DFT results

orthorhombic Al2CO in Pna2_1 / r2SCAN / G 92.3 GPa / E-modulus 233 GPa